Simulation summary

r²SCAN gives LiCu3ZrTe4 [P-43m, #215] ([001], [110] shear strain component = +1.2%) a calculated smallest direct gap of 1.967 eV.